| crystal | symmetry | case | theory | result |
|---|---|---|---|---|
| Cu64S | Fm-3m | no spin | r2SCAN | density 8.99 g/cm³; cohesive energy 3.84 eV/atom; states at Fermi level 0.278 per eV per atom |
| Sc<sub>4</sub>Bi<sub>3</sub>Te | Cmmm, No. 65 | - | r2SCAN+rVV10 | volume 26 Å³ per atom |